DFT results

Within r²SCAN+U, FeMnO₂ [P4̄m2, tetragonal] is found to have a compression modulus of 113 GPa.
Li₂Te₂Zn [Fdd2, orthorhombic] (carriers: both) was studied in HSE06, where its HSE06 electron effective mass along the lightest direction equals 0.28 m₀, its effective mass m* of electrons along the axis of largest mass from the HSE06 hybrid functional equals 0.76 m₀, its assured HSE06 electron DOS effective mass equals 0.49 m₀, its N_v*K* (electrons, HSE06) equals 1.1, its assured n-type complexity factor calculated with the HSE06 hybrid functional equals 1.1 and its smallest HSE06 direct gap between the first and second conduction bands near the band edge equals 0.38 eV.